Calculations on Mo(PhEt) adsorbed on Mo(321) precovered with 13.2 O per nm² (1.67 nm² cell, PhEt: ethylbenzene) with rev-vdW-DF2 (remark: the layer has a lower arrangement that the search missed) yield a d_min(Mo_ads-Mo_surf) of 2.54 Å, a maximum C–C bond distance in the adsorbate of 1.53 Å and a maximum Mo–C bond distance in the adsorbate of 2.38 Å.